First-principles data

1. monoclinic NaNiPaTe3 in P21/m, No. 11: r2SCAN+rVV10 saturation magnetic polarisation Js 0.006 T, electron spin polarisation at εF 69 %